Simulation summary

r²SCAN+rVV10 gives ordered Zr$_{0.5}$Ti$_{0.5}$S$_{2}$ [No. 164] (-2.25% biaxial strain in the (0001) plane, other dimensions held) an elastic strain energy of 12.91 meV per atom and a mean biaxial stress (tension positive) of -4.423 GPa.
optB88-vdW gives Al2Se5 [C2/m] (-3% uniaxial strain along [010]) an elastic strain energy of 6.442 meV per atom and a longitudinal stress in uniaxial tension (+) or compression (−) of -2.702 GPa.
rVV10 gives Sn2TiS2Se4 [P-3m1] (+3% biaxial strain in the (0001) plane) an elastic strain energy of 15.29 meV per atom and a mean biaxial stress (tension positive) of 3.154 GPa.
LDA predicts that Y$_{2}$O$_{2}$Te [No. 139] (-0.8% uniaxial strain along [100]) has an elastic strain energy of 0.724 meV per atom and a longitudinal stress in uniaxial tension (+) or compression (−) of -1.509 GPa.
GGA-PBEsol gives Al$_{3}$PAs$_{2}$ [No. 186] (-3% uniaxial strain along [1-100], other dimensions held) an elastic strain energy of 8.796 meV per atom and a longitudinal stress in uniaxial tension (+) or compression (−) of -4.236 GPa.
r²SCAN+SOC gives Cs2GeP2 [Ibam] (-1.2% biaxial strain in the (100) plane) an elastic strain energy of 1.769 meV per atom and a mean biaxial stress (tension positive) of -0.688 GPa.
r²SCAN gives InAl4P4As [R3m] (-2% uniaxial strain along [1-100]) an elastic strain energy of 3.369 meV per atom and a longitudinal stress in uniaxial tension (+) or compression (−) of -2.432 GPa.
r²SCAN+D3(BJ)-ATM predicts that CaMgO$_{2}$ [No. 59] (+1.6% biaxial strain in the (001) plane) has an elastic strain energy of 5.318 meV per atom and a mean biaxial stress (tension positive) of 4.541 GPa.
LDA predicts that KNaTeBr$_{6}$ [No. 149] (+0.5% uniaxial strain along [11-20]) has an elastic strain energy of 0.014 meV per atom and a longitudinal stress in uniaxial tension (+) or compression (−) of 0.026 GPa.
PET-OMat-S (machine-learned potential) gives YCo4Ga [F-43m] (-2% uniaxial strain along [001]) an elastic strain energy of 0.865 meV per atom and a longitudinal stress in uniaxial tension (+) or compression (−) of -1.032 GPa.
GGA-PBEsol predicts that AlNbO4 [P2/c] (-2% biaxial strain in the (100) plane) has an elastic strain energy of 6.609 meV per atom and a mean biaxial stress (tension positive) of -5.074 GPa.
Stillinger-Weber (force field) gives Zn3S2Se [R3m] (+3% biaxial strain in the (0001) plane) an elastic strain energy of 15.38 meV per atom and a mean biaxial stress (tension positive) of 3.933 GPa.
SevenNet-0 (machine-learned potential) gives CsAuMgTe2 [Cmme] (+1.5% biaxial strain in the (010) plane) an elastic strain energy of 0.948 meV per atom and a mean biaxial stress (tension positive) of 0.262 GPa.
PET-OMat-S+D3(BJ) (machine-learned potential) gives InCl$_{2}$Br [No. 12] (+1.5% shear strain between [010] and [001]) an elastic strain energy of 0.156 meV per atom and a shear stress of 0.114 GPa.
SevenNet-0+D3(BJ) (machine-learned potential) gives In$_{7}$PAs$_{6}$ [No. 160] (+2% uniaxial strain along [11-20]) an elastic strain energy of 1.767 meV per atom and a longitudinal stress in uniaxial tension (+) or compression (−) of 0.974 GPa.
LDA gives In2NP [P3m1] (-1.5% biaxial strain in the (0001) plane) an elastic strain energy of 4.582 meV per atom and a mean biaxial stress (tension positive) of -2.569 GPa.